Computed values

ZrSi2 (Cmcm), indium impurity atoms dissolved, Δμi ≤ 0 and vacancy E_f ≥ 0 as the only bounds on the rich limits, no limits from other compounds | PBEsol on r2SCAN geometries (remark: the same calculation in r2SCAN missed its lab check) | Zr-rich equilibrium activation enthalpy of diffusion via V_Si, with its most stable site as the zero of energy 1.12 eV | activation energy for Si-vacancy-mediated diffusion at equilibrium under Si-rich conditions, referenced to the most stable site 2.26 eV
NbSi2 (P6222), calcium impurity atoms dissolved, Δμi ≤ 0 and vacancy E_f ≥ 0 as the only bounds on the rich limits, no limits from other compounds | optB86b-vdW on r2SCAN geometries (remark: the same calculation in r2SCAN missed its lab check) | Nb-rich equilibrium activation enthalpy of diffusion via V_Si, with its most stable site as the zero of energy 2.09 eV | activation energy for Si-vacancy-mediated diffusion at equilibrium under Si-rich conditions, referenced to the most stable site 4.78 eV
TiSi2 (Cmcm), dissolved Cd, rich limits set by the pure elements or spontaneous vacancies, ignoring other compounds | DFT (r2SCAN) (remark: this method missed its lab check) | Ti-rich equilibrium activation enthalpy of diffusion via V_Si, with its most stable site as the zero of energy 0.86 eV | activation energy for Si-vacancy-mediated diffusion at equilibrium under Si-rich conditions, referenced to the most stable site 1.57 eV
RuSi (Pm-3m), copper impurity atoms dissolved, Δμi ≤ 0 and vacancy E_f ≥ 0 as the only bounds on the rich limits, no limits from other compounds | PBEsol on r2SCAN geometries (remark: the same calculation in r2SCAN missed its lab check; may not be converged with the cell's size; this route is in doubt) | Ru-rich equilibrium activation enthalpy of diffusion via V_Si, with its most stable site as the zero of energy 2.54 eV | activation energy for Si-vacancy-mediated diffusion at equilibrium under Si-rich conditions, referenced to the most stable site 3.46 eV